Simulation summary

When Ba2Sc2P2O [I4/mmm] is calculated with SevenNet-l3i5 (machine-learned potential) (remark: without LO-TO splitting), the highest phonon wavenumber at q = 0 (without LO–TO splitting) is 425 cm⁻¹.

When SnZn4Se5 [I-4] is calculated with PBEsol, the calculated E_g^dir is 1.460 eV.